Calculated properties

a polar o-phase (Pca21) ZrO₂ (010) film with 6 layers of metal ions and vacuum on both sides (polar along c, 2×1 lateral cell, bare faces, 1 Al for Zr with 1 H at interstitial sites per 54 Å², at the outermost cation layer) was studied in one-shot HSE06 on r2SCAN+rVV10 orbitals and geometries (remark: the same calculation in r2SCAN+rVV10 missed its lab check), where its dopant site energy relative to the mid-film position (negative = more stable) equals -1.417 eV per Al. an unsupported 6-cation-layer HfO₂ (001) slab cleaved from the monoclinic P21/c phase (2×1 cell, bare, 1 Al on Hf sites and 1 F on O sites per 53 Å² cell, dopants in the second cation layer) was studied in r2SCAN on r2SCAN+rVV10 geometries (remark: the same calculation in r2SCAN+rVV10 missed its lab check), where its dopant site energy relative to the mid-film position (negative = more stable) equals -0.279 eV per Al.